First-principles data

[r²SCAN+rVV10] hydroxylated α-cristobalite SiO2(101) (single silanols, 4.9 OH/nm²), band of the symmetric C-H stretch of CH3 bonded to O (3 modes per cell) at the reacting site after the step O-H* + Si(nPr)(OMe)3 → O-Si(OMe)3* + C3H8, A_cell = 1.6 nm² (remark: such values missed their lab check in r2SCAN+rVV10; the product may have lower forms): intensity-weighted ⟨ν̃_harm⟩ = 3015 cm^-1, fundamental frequency in the Morse oscillator model = 2886 cm^-1, harmonic band position after H → D exchange = 2160 cm^-1
[RPBE at r²SCAN's lattice] o-HfO2 [Pca21], Ti_Hf–H_i pair, charge 0, C1 symmetry, local vibrational mode: the highest of 3, mainly a stretch of O-H: ν_harm = 3533 cm^-1
[rev-vdW-DF2] otherwise H-terminated Si(111), band of the symmetric Si-H stretch of SiH2 bonded to two Si (one mode per cell) at the reacting site after the step Si2H6(g) → Si2H5* + H* (at two neighbouring top atoms (bare Si and bare Si)), A_cell = 1.2 nm² (remark: the product may have lower forms): ν̃_harm = 2103 cm^-1
[RPBE at r²SCAN's lattice] hexagonal La2O3 [P-3m1], interstitial H next to interstitial O, charge -1, at a 6-fold site of O, C2h symmetry, local vibrational mode: the 3rd highest of 5 (remark: the structure may be metastable in r2SCAN): harmonic frequency calculated in the 70-atom host supercell with one k-point = 1081 cm^-1
[rev-vdW-DF2] clean (111) surface of iridium, band of the wag of CH2 bonded to C and Ir (mixed with the rock of CH3 bonded to C; 2 modes per cell) at the reacting site after the step ZnEt* → Zn* + Et* (earlier: ZnEt2 dissociates at its bond to Et), A_cell = 1.0 nm² (remark: such values missed their lab check in r2SCAN+rVV10; the product may have lower forms): intensity-weighted ⟨ν̃_harm⟩ = 1127 cm^-1
[r²SCAN+rVV10] β-Si3N4(0001) with 6.0 NH2/nm² and 6.0 NH/nm², band of the N-H stretch of weakly hydrogen-bonded NH bonded to two Si (one mode per cell) at the reacting site after the step N-H* + Hf(OMe)4 → N-Hf(OMe)3* + MeOH, A_cell = 1.5 nm² (remark: such values missed their lab check in r2SCAN+rVV10; the product may have lower forms): ν̃_harm = 3468 cm^-1, harmonic band position after H → D exchange = 2535 cm^-1
[rev-vdW-DF2] bare Mo(110), band of the antisymmetric Mo-O stretch of O bonded to C and three Mo (mixed with the skeletal bend at Mo bonded to 10 Mo and O; one mode per cell) at the reacting site before the step OMe* + H* → MeOH (earlier: MeOH dissociates at a bond to H), 1.1 nm² cell (remark: such values missed their lab check in r2SCAN+rVV10): ν̃_harm = 331 cm^-1
[r²SCAN+rVV10] OH-terminated α-Al2O3(0001) with 15.3 bridging OH nm⁻², band of the antisymmetric Si-C stretch of CH3 bonded to Si (mixed with the Al-O stretch of OH bonded to two Al; rock of CH3 bonded to Si; 2 modes per cell) at the reacting site before the step O-SiMe3* + AlMe3 → O-AlMe2* + SiMe4 (earlier: SiMe3(NMe2) binds at O-H and loses NMe2 as HNMe2), A_cell = 1.4 nm² (remark: such values missed their lab check in r2SCAN+rVV10): intensity-weighted ⟨ν̃_harm⟩ = 665 cm^-1